Calculated properties

With HSE06, we obtain for the (11-20) surface of Cs3Cl2Br (space group P-3m1) (12.4 Å film) an ionisation energy of 6.0 eV. Calculations on a (0001)-oriented Fr₂RbSb surface (space group P6₃/mmc, no. 194) (6.0 Å thin film) with r2SCAN+D3(BJ) yield an ionisation energy of 1.9 eV. With HSE06, we obtain for a (001) thin film of AgBS₂ (roughly 9 angstroms thick, using the ordered phase's crystallographic axes, outermost sulfur atoms replaced by selenium) an ionisation energy of 6.6 eV. With PBEsol, we obtain for the (001) surface of alpha-cristobalite BeF2 (space group P41212) (5.0 Å film) an ionisation energy of 9.4 eV.